PET-MAD, on structures that it relaxed and DFT didn't predicts that the (001) surface of NiP (nickel monophosphide) [Pbca] (remark: on (001), nearest to P) has a barrier to splitting gaseous H2 by a learned potential, which relaxed the structures of 0.63 eV and a transition-state energy for splitting H2 by a learned potential, which relaxed the structures of 0.63 eV.